r2SCAN-D4/SMD//B3LYP-D4 run on aqueous oxidation of the Si-Si bond of Si(OSiH3)3-SiH3 (a cluster model of silicon under its native oxide) by HO2⁻, 3 further explicit waters, etchant at 1 mol/L, multistep oxidation (remark: this method missed its lab check) finished: Gibbs energy of the reactant complex relative to the separated reactants (25 °C) = 26.0 kJ/mol, Gibbs energy of the intermediate relative to the separated reactants (adduct, 25 °C) = -4.8 kJ/mol, Gibbs energy of the second transition state relative to the separated reactants (Si-O forms, Si-Si breaks, O-O breaks and H transfer, 25 °C) = -10.0 kJ/mol, Gibbs energy of the product complex relative to the separated reactants (25 °C) = -545.2 kJ/mol
transition-state theory on optB88-vdW//r2SCAN+rVV10 run on bare (100) face of TiN, reaction RuCp2 → C10H9Ru* + H* (by C-H scission, on the surface's metal atoms; RuCp2 = bis(cyclopentadienyl)ruthenium) at a full inhibitor layer of aniline (bound by aniline → C6H6N* + ½ H2; 4.5 per nm²), 1.78 nm² cell, gas at 10 Pa (remark: not checked against measurements; from a constrained structure, not a true saddle; its electronic state is in doubt; the final products' energy is unknown; with estimated vibrations) finished: log10 of the net rate per site in s⁻¹, ignoring competing reactions (150 °C) = -36.3, log10 of the net rate per site in s⁻¹, ignoring competing reactions (250 °C) = -29.3, log10 of the net rate per site in s⁻¹, ignoring competing reactions (350 °C) = -24.5
DFT (r2SCAN) run on non-crystalline InGaZnO4, O atom (bonded to 1 In, 1 Ga and 1 Zn; 3.40 Å from the defect) at an O vacancy (charge 0; the missing O was bonded to 1 In, 1 Ga and 2 Zn; nearest metals In at 1.7 Å, Zn at 1.9 Å, Zn at 2.1 Å, Ga at 2.6 Å and In at 3.3 Å) (remark: such values missed their lab check; a learned potential made the glass; the sign means little, as η is near 1) finished: quadrupole coupling C_Q of ¹⁷O = 3.75 MHz, field-gradient asymmetry η = 0.97
DFT (r2SCAN) run on RhSi (space group P213), isolated [111] wire in vacuum, 1.04 nm in diameter,, 54 atoms per repeat, as Rh27Si27, 300 K, current along the wire (remark: not checked against measurements; partly reconstructed from the ideal cut) finished: ballistic conductance (Fermi level shifted by -0.2 eV) = 1.30 G₀, ballistic conductance (Fermi level shifted by -0.1 eV) = 0.989 G₀, ballistic conductance (Fermi level shifted by +0.1 eV) = 1.26 G₀, ballistic conductance (Fermi level shifted by +0.2 eV) = 1.46 G₀